compound & space group & experimental value & functional & result \\
\hline
scheelite-type calcium tungstate & - & electronic permittivity 3.5 (single crystal, along c), refractive index 1.92 (scheelite, at 589 nm, mean index), size of the birefringence 0.016 (scheelite, single crystal, at 589 nm) & r2SCAN & electronic permittivity 3.60; ionic permittivity 6.73; refractive index 1.90; birefringence 0.012; reflectance below the gap 0.096; electronic polarisability 8.65 Å³ per formula unit \\
orthorhombic aluminum tantalate & Pbcn, No. 60 & - & r2SCAN & mean linear thermal expansion at 300 K 4.5 ppm/K; mean linear thermal expansion from 300 to 1000 K 6.0 ppm/K; fully quasi harmonic thermal expansion at 300 K 4.6 ppm/K; mean Gruneisen parameter at 300 K 1.21; thermal pressure at 300 K 3.5 MPa/K; zero point swelling 0.69 % of volume \\